DFT results

Q: What does rVV10 give for C4H4I2CdN2 [C2/c]?
A: The E_form is -0.20 eV/atom.

Q: What does HSE06 give for ordered CsInAs0.75P0.25 [P1] (remark: doubtful)?
A: The harmonic mean of the directional hole effective masses is 1.310 m0.

Q: What does AM05 give for Nb7Ru [Im-3m] (uniaxial strain ∥ [001]: +1.5%)?
A: The DOS within ~0.2 eV of EF is 1.122 states/eV per atom.

Task: estimate the vdW-DF result for RbCoBiCl6 [P312] (spin polarisation off) (remark: doubtful: it relaxed to a cell whose proportions differ from the given one's by over 8%).
Answer: volume 31.4 A^3/atom